DFT results

Crystal & Functional & Reacting Si-Cl bond length in reactant 1 [Å] & Si-Cl Mayer BO (reacting bond, reactant 1) & Hirshfeld stockholder charge of the first reactant's silicon atom [e] \\
\hline
the gas-phase insertion SiCl(CH3)3 + SiHCl → CH3Si(CH3)2SiHCl2 & ωB97X-D3(BJ) & 2.08 & 1.09 & 0.39 \\